First-principles data

| compound | space group | functional | remark | E_form [eV/atom] | measured |
|---|---|---|---|---|---|
| Ca2PdIn | P4/mmm | LDA | - | -0.59 | - |
| Hf₂AlC | No. 160 | r2SCAN+SOC | doubtful: it includes the strain energy of another functional's geometry | -0.77 | - |
| Si₃Ge | No. 225 | vdW-DF-cx | - | 0.44 | - |
| PdSnSe3 | C2/m | r2SCAN+rVV10 | - | -0.37 | - |
| LiIrGa₂ | No. 225 | SG4 | - | -0.51 | - |
| hexagonal trilithium phosphide | - | PBEsol | - | -0.71 | - |
| W₃Si₄ | No. 139 | optPBE-vdW | - | -0.18 | - |
| V₄ZnAlN₂ | No. 187 | r2SCAN | - | -0.82 | - |
| BaY₂O₄ (barium yttrium oxide) | No. 63 | HSE06 | - | -3.38 | - |
| Lu2NiZn | Fm-3m | HSE06 | doubtful: it includes the strain energy of another functional's geometry | -0.36 | - |
| Hf₄O | No. 221 | LDA | - | -1.27 | - |
| HfSnTe4 | I-4 | LDA | doubtful: it includes the strain energy of another functional's geometry | -0.13 | - |
| YNaO₂ | No. 12 | r2SCAN+D3(BJ)-ATM | - | -3.09 | - |
| InAl₃AsSb₃ | No. 160 | LDA | doubtful: it includes the strain energy of another functional's geometry | -0.18 | - |
| TiRu₆Rh | No. 225 | r2SCAN | - | -0.09 | - |
| LaInAlSn | No. 47 | r2SCAN | - | -0.47 | - |
| CuAgSn | No. 129 | BEEF-vdW | - | 0.13 | - |
| MgTaN₂ | No. 141 | RPA@r2SCAN | - | -1.20 | - |
| PbHg₂ZnS₄ | No. 160 | PBEsol+D3(BJ) | - | -0.43 | - |
| GeO₂ (germanium(IV) oxide) | No. 87 | PBEsol | - | -1.70 | GeO2 (quartz type, P3121): formation enthalpy -131.7 kcal/mol |
| Ti₃Pd₃GeSi₂ | No. 189 | r2SCAN | - | -0.79 | - |
| Y₂Ir₂Li | No. 71 | PBEsol | - | -0.61 | - |
| BaLa₂Se₄ | No. 227 | r2SCAN+D3(BJ) | doubtful: it includes the strain energy of another functional's geometry | -2.26 | - |
| RbAuF₆ | No. 166 | LDA | doubtful: it includes the strain energy of another functional's geometry | -1.68 | - |
| NbAl₃ (niobium trialuminide) | No. 194 | PBEsol | - | -0.24 | NbAl3 (I4/mmm): formation enthalpy -28.4 kcal/mol (298 K) |
| In₄S₄TeSe | No. 44 | LDA | - | -0.51 | - |
| AgSnI₃ | No. 1 | PBEsol | - | -0.53 | - |
| YTi₃B₈ | No. 191 | PBEsol | - | -0.92 | - |
| Sr₃S₂Te | No. 164 | PET-OMAD-S (machine-learned potential) | - | -2.02 | - |
| PdAg3 | I4/mmm | r2SCAN+SOC | - | -0.07 | - |
| TiCu₂Al₃ | No. 123 | rSCAN | - | -0.30 | - |
| AuCu₄In | No. 216 | PET-OMat-S (machine-learned potential) | - | -0.02 | - |